DFT results

Compound & Space group & Method & Result \\
\hline
Mg2Ga & Pnma, no. 62 & r²SCAN & partial DOS of Ga 4s states at EF per eV and Ga atom 0.073; partial DOS of Ga 4p states at EF per eV and Ga atom 0.53 \\
SrCuMg(PO4)2 & P-1 & r²SCAN & computed band-gap energy 1.70 eV \\
FeRhCu & P4/nmm, no. 129 & r²SCAN & density of states at the Fermi level 0.50 per eV per atom \\
MnFeIrSi & F-43m, no. 216 & r²SCAN & largest sphere-integrated spin magnetic moment 3.34 μ_B \\
Fe3NiAl4 & P4/mmm, no. 123 & r²SCAN & magnetisation μ0M 0.26 T; spin polarisation P(EF) 6 % \\
K2BiWO4(PO4) & Ibca & r²SCAN & principal EFG component Vzz at the K site -2.89 ×10²¹ V/m²; (Vxx − Vyy)/Vzz at the K site 0.40; K quadrupolar coupling constant CQ (absolute value) 4.22 MHz; highest NQR transition frequency for K 2.16 MHz; principal EFG component Vzz at the Bi site 4.54 ×10²¹ V/m²; (Vxx − Vyy)/Vzz at the Bi site 0.04 \\
CsAgBiF6 & P1, no. 1 & r2SCAN shifted to the HSE06 gap & RI (long-wavelength limit) 1.65; electronic part of the relative permittivity (εel) 2.73; refractive index at 589 nm 1.69; long-wavelength birefringence 0.127; birefringence Δn at 589 nm 0.161; Abbe's number 17 \\
Ba2Pd6GaBi & C2/m, no. 12 & r²SCAN & lightness in the CIE L*a*b* color space 78; CIELAB a* (+ red, − green) -1; yellowness (b*) -1; chroma C* 1 \\